DFT results

## rhombohedral In2Al5P3Sb4 [R3m]
r2SCAN results
remark: doubtful: the gap is so narrow that the bands may be inverted
directionally averaged hole effective mass (harmonic mean): 0.217 m_e

## CsRbLiSb [P21/m]
r2SCAN results
remark: doubtful
directionally averaged hole effective mass (harmonic mean): 2.271 m_e

## CsRbN3I [P4212]
r2SCAN results
remark: doubtful
directionally averaged hole effective mass (harmonic mean): 3.995 m_e

## AuAlS2 [R-3m]
mBJ results
remark: doubtful
directionally averaged hole effective mass (harmonic mean): 1.657 m_e

## rhombohedral KLi2AsBr6 [R-3]
LDA results
directionally averaged hole effective mass (harmonic mean): 2.511 m_e

## cubic aluminum niobate [F-43m]
BEEF-vdW results
remark: doubtful
directionally averaged hole effective mass (harmonic mean): 2.319 m_e

## cubic Cs3NaTe [Pm-3m]
r2SCAN results
remark: doubtful
directionally averaged hole effective mass (harmonic mean): 6.663 m_e

## cubic ZrAuGa [F-43m]
r2SCAN results
directionally averaged hole effective mass (harmonic mean): 0.557 m_e

## HgCd5Se2Te4 [P3m1]
r2SCAN results
directionally averaged hole effective mass (harmonic mean): 0.173 m_e

## Zn8SeTe7 [P-42m]
N12 results
directionally averaged hole effective mass (harmonic mean): 0.201 m_e

## Rh3P3I5F [P31m]
r²SCAN+D3(BJ) results
remark: doubtful: the gap is so narrow that the bands may be inverted
directionally averaged hole effective mass (harmonic mean): 0.483 m_e

## rhombohedral LuRhF6 [R-3]
PBEsol results
remark: doubtful: two programs disagree under PBEsol
directionally averaged hole effective mass (harmonic mean): 4.444 m_e

## triclinic Ca3At4I2 [P-1]
r²SCAN+D3(BJ) results
directionally averaged hole effective mass (harmonic mean): 0.623 m_e
ω_max(Γ) of the simulation cell: 201.3 cm⁻¹
CaAt2–CaI2 mixing energy (P-3m1 endmembers as reference): 0.872 meV/atom

## monoclinic Ra2LaBiO6 [C2/m]
v2-sregTM results
remark: doubtful
directionally averaged hole effective mass (harmonic mean): 4.401 m_e

## monoclinic RbSnS2F [P2_1/m]
r2SCAN results
remark: doubtful
directionally averaged hole effective mass (harmonic mean): 2.582 m_e

## tetragonal Li2AgSbS4 [I-42m]
r2SCAN results
directionally averaged hole effective mass (harmonic mean): 1.916 m_e

## tetragonal K2N3I [P4/mbm]
PBEsol results
remark: doubtful
directionally averaged hole effective mass (harmonic mean): 1.040 m_e

## BaTa2O6 [P-31m]
BLYP results
directionally averaged hole effective mass (harmonic mean): 1.136 m_e
polycrystalline shear modulus in the Voigt-Reuss-Hill approximation: 37.76 GPa
Hill Young's modulus EH: 99.88 GPa
C11: 213.3 GPa
C12: 111.2 GPa

## Bi4P2Se3S [Cm]
r2SCAN results
directionally averaged hole effective mass (harmonic mean): 0.301 m_e
ω_max(Γ) of the simulation cell: 439.9 cm⁻¹

## BiInSb2S6 [R3m]
r²SCAN+D3(BJ) results
directionally averaged hole effective mass (harmonic mean): 1.513 m_e

## monoclinic GaAl4BP6 [Cm]
LDA results
directionally averaged hole effective mass (harmonic mean): 0.358 m_e

## orthorhombic K2PtSb2 [Cmcm]
r2SCAN results
remark: doubtful
directionally averaged hole effective mass (harmonic mean): 1.339 m_e

## SrGeSO6 [P312]
rMGGAC results
remark: doubtful
directionally averaged hole effective mass (harmonic mean): 5.226 m_e

## monoclinic Ca2Bi2O7 [C2/m]
PBEsol results
remark: doubtful
directionally averaged hole effective mass (harmonic mean): 2.610 m_e

## trigonal Cd2Be4S3Se3 [P3m1]
r2SCAN results
directionally averaged hole effective mass (harmonic mean): 0.669 m_e

## rhombohedral Sr2CN2O [R-3m]
PBEsol results
directionally averaged hole effective mass (harmonic mean): 0.980 m_e
polycrystalline shear modulus in the Voigt-Reuss-Hill approximation: 19.90 GPa
Hill Young's modulus EH: 54.86 GPa
C11: 107.4 GPa
C12: 48.88 GPa

## monoclinic Ge5S3Te2 [C2/m]
optB88-vdW results
directionally averaged hole effective mass (harmonic mean): 0.077 m_e

## orthorhombic Sr3BrCl5 [Amm2]
HSE06 results
remark: doubtful
directionally averaged hole effective mass (harmonic mean): 2.121 m_e

## rhombohedral MgLu2SiO6 [R-3]
LMBJ results
remark: doubtful
directionally averaged hole effective mass (harmonic mean): 2.886 m_e

## trigonal Tl2AgRhH6 [P-3m1]
r2SCAN results
remark: doubtful
directionally averaged hole effective mass (harmonic mean): 0.900 m_e

## rhombohedral BaSrSTe [R3m]
WC results
directionally averaged hole effective mass (harmonic mean): 0.457 m_e

## orthorhombic FrCs3Pt2H4 [Amm2]
r2SCAN results
remark: doubtful
directionally averaged hole effective mass (harmonic mean): 1.265 m_e